Calculated properties

formula  case  method  remark  Si-29 contact hyperfine constant [MHz]  ²⁹Si anisotropic hyperfine parameter b (with A∥ = a + 2b) [MHz]
4H-SiC  Sc-O pair (Sc<sub>Si</sub>–O<sub>i</sub>), 4H polytype, charge +1, spin 1, on the quasi-cubic site of Si, about C1 symmetry, nucleus: Si with 1 O at 1.68 Å and 3 C at 1.84 to 1.86 Å, 2.63 Å from the atom with the most spin  HSE06 hybrid DFT  the ground state is unsure; the isotropic part lacks core polarization  -15.9  -2.03
Si  Se-Se pair (Se<sub>Si</sub>–Se<sub>Si</sub>), charge +1, spin 1/2, about D3d symmetry, nucleus: Si with 3 Si at 2.32 to 2.35 Å and 1 Se at 2.40 Å, with the most spin, mean of 6 alike  DD-PBE0 on HSE06 geometries  probably depends on the cell's size; sensitive to the k-mesh; the isotropic part lacks core polarization  -12.8  -5.45
zinc-blende SiGe  Mn dopant on a Si site (Mn<sub>Si</sub>), an ordered alloy, charge -1, spin 2, about Cs symmetry, nucleus: Si with 4 Ge at 2.39 to 2.41 Å, 3.94 Å from the atom with the most spin, mean of 2 alike  HSE06 hybrid DFT  may be spin-contaminated; the isotropic part lacks core polarization  -4.10  0.26
β-Si<sub>3</sub>N<sub>4</sub>  Hg dopant on a Si site (Hg<sub>Si</sub>), charge -1, spin 1/2, about Cs symmetry, nucleus: Si with 4 N at 1.66 to 1.75 Å, 4.17 Å from the atom with the most spin, mean of 2 alike  HSE06 hybrid DFT  the isotropic part lacks core polarization  2.81  -0.61